Calculations on orthorhombic Cd1 Cs1 Se3 Y1 [Cmcm] with PET-OMAD-S (machine-learned potential) yield an orientation-averaged phonon thermal conductivity at 300 K of 0.937 W/mK and a mean phonon thermal conductivity κph at 300 K, excluding phonon-isotope scattering of 0.947 W/mK.
Calculations on zincite (zinc oxide) with PET-MAD-S 1.6 (machine-learned potential) yield an orientation-averaged phonon thermal conductivity at 300 K of 52.87 W/mK, a lattice thermal conductivity perpendicular to the c axis at 300 K of 48.18 W/mK, a c-axis κ_lat at 300 K of 62.26 W/mK and a mean phonon thermal conductivity κph at 300 K, excluding phonon-isotope scattering of 59.36 W/mK. In the lab, it shows a thermal conductivity of 60 W/(m K) (wurtzite, 300 K), a thermal conductivity of 60 W/(m K) (wurtzite, in the basal plane) and a thermal conductivity of 54 W/(m K) (single crystal, along c, 300 K).
Calculations on orthorhombic Ge1 O8 Si3 [Cmmm] with PET-MAD-S 1.6 (machine-learned potential) yield an orientation-averaged phonon thermal conductivity at 300 K of 43.75 W/mK and a mean phonon thermal conductivity κph at 300 K, excluding phonon-isotope scattering of 45.44 W/mK.
Calculations on Ba2AlTaO6 [Fm-3m] with PET-OMat-S (machine-learned potential) yield an orientation-averaged phonon thermal conductivity at 300 K of 6.692 W/mK and a mean phonon thermal conductivity κph at 300 K, excluding phonon-isotope scattering of 6.716 W/mK.